Computed values

- In4O4SSe (Pmmm, no. 47): DFT-PBEsol V/N 17.4 Å3/atom